Simulation summary

adsorbate-free α-Al2O3(0001), reaction Al* + Hhfac(g) → Al(hfac)* + H* (on O) at a top Al atom (originally bonded to 3 O), surface unit cell of 1.37 nm²
functional: ωB97M-V//r2SCAN+rVV10
remark: not checked against measurements
reaction energy of the ligand's uptake: -3.04 eV

α-AlF3(01-12) + 1 AlF3, reaction Al(CO)* + CO(g) → Al(CO)2* at the added Al atom (originally bonded to 5 F), surface unit cell of 1.92 nm²
functional: ωB97M-V//r2SCAN+rVV10
remark: not checked against measurements; a state may be metastable
reaction energy of the ligand's uptake: -0.04 eV

Cl-terminated m-HfO2(-111) (9.2 Cl nm⁻²), reaction Hf(HCOO)2* + Cl* + HCOOH(g) → Hf(HCOO)3* + HCl(g) at a top Hf atom (originally bonded to 4 O and 3 Cl), surface unit cell of 1.31 nm²
functional: r2SCAN+rVV10
remark: not checked against measurements; includes the strain of a crowded layer; may include a rearrangement of the surface
reaction energy of the ligand's uptake: -0.26 eV